Computed values

PBEsol on r2SCAN geometries gives Ru interstitial in carbon-doped oxide (SiCOH) with CH3:Si = 2:3 (q = 0, mean over supercells) (remark: not checked against measurements; the glass is a bond-switching model; a saddle is unconfirmed; a lower path may be missing) a barrier to migrate 10 Å from its lowest site of 3.25 eV.
rev-vdW-DF2 gives the CH2CHC* → CHCHC* + H* step on ruthenium/silicon-terminated CsCl-type RuSi(110) (remark: this method missed its lab check) an activation barrier from the adsorbed reactant of 1.39 eV.
r²SCAN gives an In atom (bonded to 4 O at 2.01 to 2.14 Å) in a-InGaZnO4 (cooling rate 3 K/ps) (pristine structure from quench run 3) (remark: such values missed their lab check, which had only other elements; a learned potential made the glass) a quadrupole coupling C_Q of ¹¹⁵In of 297 MHz and a field-gradient asymmetry η of 0.46.
ωB97M-V/SMD//B3LYP-D4 gives Si–Si scission by aqueous N(CH3)4⁺/OH⁻ in Si(SiH3)(OH)2-SiH3 (Si cluster model) (1 M pre-complexed etchant, +3 explicit H2O, associative route) (remark: this method missed its lab check; the change with temperature is unreliable) a Gibbs energy barrier at 80 °C (largest rise from the reactants or any minimum reached first) of 55.1 kJ/mol and a log10 of the Eyring rate per bond in s⁻¹ (80 °C, 1 mol/L of preassociated etchant) of 4.7.
PBEsol ΔSCF on r2SCAN+rVV10 geometries gives a surface Mo atom (bonded to H, O and 10 Mo, and to C of the adsorbate; 1.0 Å below the adsorbate-free surface's top heavy atom) beside intact adsorbed GaMe3 on Mo(110), with half a layer of O in threefold hollows (2×1) (coverage 0.89 per nm²) (remark: its lab check passed, but had no case like this; at best metastable, as a reacted form is lower) a core-level Mo 3d5/2 binding energy (from the Fermi level, calibrated to one measured line) of 228.14 eV and a core-level Mo 3d5/2 binding-energy shift (relative to the substrate's own line) of 0.24 eV.
ωB97M-V/C-PCM//B3LYP-D4 gives the hydrolysis of the Ge–H bond in the germanium cluster model Ge(GeH3)2(OH)–H in aqueous solution (3 additional explicit water molecules, pure water, associative pathway, not the lowest one found) (remark: this method missed its lab check; ωB97M-V's barriers for Ge and SiGe are far above those from measured etch rates) a Gibbs energy barrier at 25 °C (largest rise from the reactants or any minimum reached first) of 171.8 kJ/mol.
RPBE ΔSCF on r2SCAN+rVV10 geometries predicts that an O atom (bonded to Mo, and to 2 Cu of the surface) of intact adsorbed MoO2Cl2 on bare Cu(111) (coverage 1.14 per nm²) (remark: not checked against measurements; partly dissociated, with a bond stretched by over 18%; at best metastable, as a reacted form is lower) has a core-level O 1s binding-energy shift (relative to O bonded to Mo in gaseous MoO2Cl2, after adding the adsorbate-free surface's work function) of -3.43 eV.
LAK on r2SCAN geometries gives a Ga atom (bonded to 4 O; 2.88 Å from the defect) at interstitial H (charge +1; as a hydroxyl; nearest metals Zn at 2.4 Å, In at 2.5 Å, Ga at 2.6 Å, Ga at 2.9 Å and In at 2.9 Å) in non-crystalline In–Ga–Zn oxide with [In]:[Ga]:[Zn] = 3:1:2 (remark: such values missed their lab check; a learned potential made the glass; includes a lasting rearrangement of the glass) a quadrupole coupling C_Q of ⁷¹Ga of -13.7 MHz.
PBEsol + a Boltzmann size-effect model predicts that RuSb (Pnma) (single-crystalline, specularity parameter p = 0, average over crystal orientations) (remark: not checked against measurements; its bulk resistivity comes from a calculation that missed its lab check) has a square-wire resistivity at 295 K (5 nm wide) of 99.5 μΩ cm, a square-wire resistivity at 295 K (10 nm wide) of 85.6 μΩ cm, a square-wire resistivity at 295 K (20 nm wide) of 79.0 μΩ cm and a square-wire resistivity at 295 K (50 nm wide) of 75.2 μΩ cm.
harmonic transition-state theory on RPBE//rev-vdW-DF2 predicts that the loss of one H atom from adsorbed CH2 to the Ru(0001) surface, leaving CH* and H* has a log10 of the forward rate constant in s⁻¹ (200 °C) of 12.8, a log10 of the forward rate constant in s⁻¹ (300 °C) of 12.9, a log10 of the forward rate constant in s⁻¹ (400 °C) of 12.9 and a log10 of the backward rate constant in s⁻¹ (300 °C, per site at unit coverages) of 7.7.
HSE06-D3(BJ)//r2SCAN+rVV10 predicts that bare rutile TiO2(110) (1.15 nm² cell) (remark: one edge is a state of the slab's back; sensitive to the slab's thickness) has a highest occupied level of the slab (relative to vacuum) of -8.27 eV and a lowest unoccupied level of the slab (relative to vacuum) of -4.84 eV.
r2SCAN-D4//ωB97X-D3(BJ) predicts that the CH3CHCF3⁻ + H dissociation channel of electron attachment to an isolated CF3CH2CH3 molecule (parent molecule: 1,1,1-trifluoropropane) (remark: not checked against measurements) has a thermochemical threshold energy at 0 K of 3.04 eV.